Formula  Symmetry  System  Functional  Unit-cell edge length a [Å]  Cell length b [Å]  c lattice constant [Å]  Theoretical density [g cm⁻³]  Mean NN distance [Å]  Shortest Ni–neighbor distance in the first coordination shell [Å]
CoNi7Al8  Pmmm  under biaxial strain of -0.5% in the (001) plane  PBE  2.898  5.702  11.63  5.924  2.495  2.494